DFT results

At the RPA+ on HSE06's orbitals level, one cation vacancy plus one anion vacancy in rocksalt lithium fluoride shows a formation energy with the defects far apart and fully ionised of 2.32 eV.